Calculated properties

Si(100)-(2×1):H with one H bonded to each Si of every dimer, band of the scissor of CH2 bonded to two C (mixed with the antisymmetric deformation of CH3 bonded to O; one mode per cell) at the reacting site after the step Si-H* + Si(nPr)(OMe)3 → Si-Si(nPr)(OMe)2* + MeOH, 1.2 nm² supercell; r2SCAN+rVV10 (remark: not checked against measurements; the product may have lower forms); infrared intensity (per cell, field normal to the surface) 0.6 km/mol
amorphous InGaZnO4 with 6.9 OH/nm², band of the Ga-F stretch of F bonded to Ga and W (mixed with the Zn-O stretch of OH bonded to two Zn; one mode per cell) at the reacting site after the step O-H* + WF6 → O-WF5* + HF, 1.2 nm² supercell; rev-vdW-DF2 (remark: not checked against measurements; one small patch, and a learned potential made the glass; the product may have lower forms; less sure, as it couples to atoms that were held); infrared intensity (per cell, field normal to the surface) 1.9 km/mol
OH-terminated α-cristobalite SiO2(101) with 4.9 single Si-OH groups per nm², band of the rock of CH3 bonded to Si (2 modes per cell) at the reacting site after the step O-H* + SiMe2(NMe2)2 → O-SiMe(NMe2)2* + CH4, 1.6 nm² supercell; PBEsol (remark: not checked against measurements; the product may have lower forms; rough, from few k-points); infrared intensity (per cell, summed over both in-plane directions) 190 km/mol
β-Si3N4(0001) with NH2 and NH coverages of 6.0 and 6.0 nm⁻², band of the symmetric Si-O stretch of O bonded to C and Si (mixed with the motion of the slab's own bonds; the lower in wavenumber of 2 such; one mode per cell) at the reacting site after the step N-H* + Si(nPr)(OMe)3 → N-Si(nPr)(OMe)2* + MeOH, 1.5 nm² supercell; r2SCAN+rVV10 (remark: not checked against measurements; the product may have lower forms; less sure, as it couples to atoms that were held); infrared intensity (per cell, field normal to the surface) 3.9 km/mol
Ru(0001), with a quarter layer of O in hcp hollows (2×2), band of the bend of CH bonded to two C and Ru (the 6th highest in wavenumber of 7 such; 4 modes per cell) at the reacting site after the step RuCp2 → Ru(C5H5)* + C5H5*, 1.0 nm² cell; rev-vdW-DF2 (remark: not checked against measurements; another conformer than in r2SCAN+rVV10; the product may have lower forms); infrared intensity (per cell, field normal to the surface) 0.6 km/mol
clean Mo(110), band of the symmetric stretch of H bonded to Mo and Si (mixed with the antisymmetric stretch of H bonded to Mo and Si; one mode per cell) at the reacting site after the step SiH2Cl* → SiH2* + Cl* (earlier: SiH2Cl2 dissociates at its bond to Cl), 1.1 nm² supercell; r2SCAN+rVV10 (remark: not checked against measurements; the product may have lower forms); infrared intensity (per cell, field normal to the surface) 8.3 km/mol
Ir(111) with fcc-site O at one-quarter-monolayer coverage in a (2×2) arrangement, band of the bend of CH bonded to two C and Ru (mixed with the skeletal bend at CH bonded to two C and Ru; the 6th highest in wavenumber of 7 such; 11 modes per cell) at the reacting site after the step RuCp2 → C10H9Ru* + H* (RuCp2 dissociates at a C-H bond of a ring), 1.0 nm² supercell; rev-vdW-DF2 (remark: not checked against measurements; the product may have lower forms); infrared intensity (per cell, field normal to the surface) 9.9 km/mol
clean W(110), band of the C-O stretch of O bonded to C and W (one mode per cell) at the reacting site after the step Mo(CO)6 → Mo(CO)5* + CO*, 1.1 nm² supercell; r2SCAN+rVV10 (remark: not checked against measurements; the product may have lower forms); infrared intensity (per cell, field normal to the surface) 5.0 km/mol
Si0.5Ge0.5(100), with OH on each dimer's Si and H on its Ge, on alternate sides of the row, band of the Si-O stretch of OH bonded to Si (mixed with the bend of OH bonded to Si; motion of the slab's own bonds; 2 modes per cell) at the reacting site after the step O-H* + SiMe3(NMe2) → O-SiMe3* + HNMe2, 1.2 nm² supercell; rev-vdW-DF2 (remark: not checked against measurements; one random arrangement of the alloy; the product may have lower forms); infrared intensity (per cell, field normal to the surface) 86 km/mol
clean Ge(001)-(2×1) surface, band of the Ge-Si stretch of SiH2 bonded to C and Ge (one mode per cell) at the reacting site after the step SiH3CH3(g) → SiH2CH3* + H* (at the two atoms of one dimer (bare Ge and bare Ge)), 2.6 nm² supercell; r2SCAN+rVV10 (remark: not checked against measurements; the product may have lower forms); infrared intensity (per cell, field normal to the surface) 0.0 km/mol
amorphous HfO2 with 6.7 OH/nm², band of the antisymmetric Hf-O stretch of OH bonded to two Hf (one mode per cell) at the reacting site after the step O-H* + HfCl4 → O-HfCl3* + HCl, 1.2 nm² supercell; PBEsol (remark: not checked against measurements; one small patch, and a learned potential made the glass; the product may have lower forms); infrared intensity (per cell, field normal to the surface) 22 km/mol